- Ge3S5Se (R3): rVV10 Voigt–Reuss–Hill shear modulus 21.89 GPa, VRH-averaged elastic modulus E 55.60 GPa, elastic stiffness c11 131.8 GPa, elastic stiffness c12 39.67 GPa, elastic stiffness c13 16.49 GPa
- C4Eu3Fe4La (I4mm): HSE (remark: doubtful: the cell isn't fully relaxed) near-Fermi-level density of states (DOS, window half-width ≈ 0.4 eV) 0.374 states/eV per atom, spin polarization near the Fermi level -21.46 %, largest local spin magnetic moment μ_spin 6.958 μ_B